* Ba2PtCuSb2 (P-6m2), Ge substituting for Sb (next to 3 Pt), 1 in 8: r2SCAN+rVV10+SOC density of states within about 0.4 eV of the Fermi level 0.358 states/eV per atom
* Ta24MoW11 (Cm): GGA-PBEsol density of states within about 0.4 eV of the Fermi level 0.911 states/eV per atom
* Ag2 Ga1 Y8, film with its surfaces parallel to the (100) planes, ~8 Å thick, indexed on the ordered crystal's axes: GGA-PBEsol work function 3.30 eV
* Cl2 Ga1 I2 Y1 (P-1): BEEF-vdW (remark: doubtful) hole mass (harmonic mean over directions) 0.925 m_e
* MgSc2SnN4 (Pmm2), neutral Sc vacancy (site 2 of 2), 32-atom cell: HSE calculated gap between filled and empty levels 0.389 eV, net spin moment of the cell 3 μB, largest spin moment on one atom 0.687 μB
* Cs1 F3 In1 (R-3), Cl substitutional on F, 1 out of 18: HSE calculated widest gap near the Fermi level 3.897 eV, calculated gap between filled and empty levels 3.897 eV
* CaTaIr (P4/nmm), (101) surface, 11.2 Å film: optPBE-vdW (remark: doubtful: it includes the strain energy of another functional's geometry) surface energy 1.61 J/m2
* O6 Sr1 W2 (010) surface (C2/m), 8.8 Å slab: r2SCAN+rVV10 ionization potential 6.16 eV